dissociation of adsorbed SiClF<sub>3</sub> into adsorbed SiClF<sub>2</sub> and an adsorbed F atom on Si-terminated MnP-type RhSi(011) (axes b < a < c) | r2SCAN+rVV10//rev-vdW-DF2 (remark: the same calculation in rev-vdW-DF2 missed its lab check) | activation barrier from the adsorbed reactant: 0.73 eV | energy of the transition state relative to the gas-phase reactant: 0.36 eV
AsH<sub>3</sub>⁺ + B⁻ ion-pair channel in gas-phase electron–B(AsH<sub>3</sub>) collisions | CCSD(T)//ωB97X-D3(BJ) (remark: not checked against measurements) | thermochemical threshold energy at 0 K: 9.62 eV
InGaZnO<sub>4</sub> quenched into the amorphous state at 270 K ps⁻¹, In atom (bonded to 5 O at 2.03 to 2.24 Å), defect-free, quenched sample 8 | LAK on r2SCAN geometries (remark: such values missed their lab check, which had only other elements; a learned potential made the glass) | quadrupole coupling C_Q of ¹¹⁵In: -302 MHz
RhCl(CO)<sub>2</sub>/RhAl(110) with mixed Al/Rh termination | RPBE//rev-vdW-DF2 (remark: the same calculation in rev-vdW-DF2 missed its lab check on binding energies; some starts fell apart, so it may be short-lived) | harmonic free energy of adsorption at 10 Pa (200 °C): -0.45 eV | harmonic free energy of adsorption at 10 Pa (300 °C): -0.16 eV | harmonic free energy of adsorption at 10 Pa (400 °C): 0.13 eV
isolated slab with 8 metal-atom layers built from bulk ferroelectric Pca21 ZrO<sub>2</sub> in the (101) orientation, polar axis c, at -1.5% biaxial strain, bare, faces named by its polarization as cut | r2SCAN+rVV10 (remark: not checked against measurements; the film left that phase as it relaxed, and what it became depends on the search) | mean bond length in cation layer 1 (counted from the polarization's positive face): 2.092 Å | mean bond length in cation layer 2 (counted from the polarization's positive face): 2.113 Å | mean bond length in cation layer 3 (counted from the polarization's positive face): 2.166 Å | mean bond length in cation layer 4 (counted from the polarization's positive face): 2.138 Å | mean bond length in cation layer 5 (counted from the polarization's positive face): 2.138 Å | mean bond length in cation layer 6 (counted from the polarization's positive face): 2.166 Å
a 5-atom Mo cluster on α-cristobalite SiO2(101) with 4.9 single silanols per nm², lowest form found, unreacted with the surface | rev-vdW-DF2 (remark: the same calculation in r2SCAN+rVV10 missed its lab check; may include a change of the surface itself; rests on an intact structure that is metastable against reacting with the surface) | binding energy per atom against isolated adatoms (positive if bound): 3.38 eV | energy per atom relative to the bulk metal: 3.04 eV | binding energy per atom against free atoms (positive if bound): 3.72 eV | energy to split into adsorbed clusters of 3 and 2 atoms: 4.47 eV
rutile tin dioxide [P4<sub>2</sub>/mnm, No. 136], Va<sub>Sn</sub>, charge -4, atom: Sn with 6 O at 1.95 to 2.15 Å, 3.1 Å from the defect | r²SCAN | Bader charge of Sn (ground state): 2.57 e | change in the Bader charge of Sn (from the perfect crystal): -0.01 e
YPd<sub>2</sub>Si<sub>2</sub> [I4/mmm, No. 139], (100) top surface, current along [010], single crystal with fully diffuse surfaces | r2SCAN + a Boltzmann size-effect model (remark: not checked against measurements; its bulk resistivity comes from a calculation that missed its lab check) | square-wire resistivity at 295 K (5 nm wide): 55.6 μΩ cm | square-wire resistivity at 295 K (10 nm wide): 37.7 μΩ cm | square-wire resistivity at 295 K (20 nm wide): 28.8 μΩ cm